| crystal | space group | theory | formation energy [eV per atom] | measured |
|---|---|---|---|---|
| MgCdGe2P4 | I-4 | r2SCAN | -0.29 | - |
| monoclinic La3GaSi | P21/m | r2SCAN | -0.60 | - |
| triclinic C8H9NO2S | P-1 | r2SCAN+rVV10 | -0.27 | - |
| MgHf3Pd4 | P4/mmm | r2SCAN | -0.64 | - |
| orthorhombic Na2LiCdBr5 | Cmc21 | r2SCAN+rVV10 | -1.50 | - |
| rhombohedral RbBiBe2Cl8 | R-3 | r2SCAN+rVV10 | -1.65 | - |
| C10H12Br4O | P21 | r2SCAN+rVV10 | -0.10 | - |
| monoclinic Ba2Cu2UTe5 | C2/m | r2SCAN+rVV10 | -1.20 | - |
| tetragonal HfNb5Mo4 | P4/mmm | r2SCAN | -0.08 | - |
| ZrGeAs | Pnma | r2SCAN | -0.77 | - |
| hexagonal YPdCu | P-6m2 | r2SCAN | -0.57 | - |
| tetragonal LaRh4Zn8 | I4/mmm | r2SCAN | -0.45 | - |
| trigonal Bi2Se | P-3m1 | r2SCAN+rVV10 | -0.19 | - |
| trigonal LaScNi2Ge2 | P-3m1 | r2SCAN | -0.84 | - |
| CoNi7Cu4 | P-3m1 | r2SCAN | 0.03 | - |
| Ba2PbTe3 | Immm | r2SCAN+rVV10 | -1.54 | - |
| triclinic SrZnSn(PO4)2 | P-1 | r2SCAN | -2.41 | - |
| cubic Zr6Ir7Ga16 | Fm-3m | r2SCAN | -0.67 | - |
| trigonal Rb2KRhCl6 | P-3m1 | r2SCAN+rVV10 | -1.76 | - |
| Ti3Rh2IrGa3 | P-62m | r2SCAN | -0.80 | - |
| ZrFeC | P-62m | r2SCAN | -0.24 | - |
| tetragonal MnPt6Ga | P4/mmm | r2SCAN | -0.48 | - |
| AlSe | R3m | r2SCAN+rVV10 | -0.82 | - |
| tetragonal Pt9Cu2Au | P4/mmm | r2SCAN | -0.07 | - |
| monoclinic Sr2YWO6 | P21/c | r2SCAN+U | -3.15 | - |
| orthorhombic LiMgSbO4 | Imma | r2SCAN | -2.17 | - |
| rhombohedral Tl3F4 | R-3m | r2SCAN | -1.90 | - |
| monoclinic Cd2(SeO4)(OH)2 | C2/c | r2SCAN | -1.10 | - |
| orthorhombic Hf6Fe5Rh | Immm | r2SCAN | -0.27 | - |
| orthorhombic rhodium trifluoride (RhF3) | Cmc21 | r2SCAN | -1.72 | RhF3 (R-3c): formation enthalpy = -143.6 kcal/mol (298 K) |
| tetragonal HfRh3Al2 | P4/mmm | r2SCAN | -1.06 | - |
| monoclinic Na2PaSe3 | C2/m | r2SCAN+rVV10 | -1.58 | - |